| crystal | space group | system | theory | formation energy [eV] |
|---|---|---|---|---|
| hexagonal PtPd | P-6m2 | neutral antisite Pd on the Pt sublattice, 36-atom cell, Pt-rich | r2SCAN | 0.05 |